First-principles data

formula; case; method; remark; quadrupolar coupling constant χ of oxygen-17 [MHz]
m-hafnia; complex of substitutional Si on the Hf site and interstitial N, charge +2, spin 1/2, about C1 symmetry, nucleus: O with 3 Hf at 2.05 to 2.13 Å, 2.51 Å from the atom with the most spin; r²SCAN on HSE06 geometries; the sign means little, as η is near 1; 0.52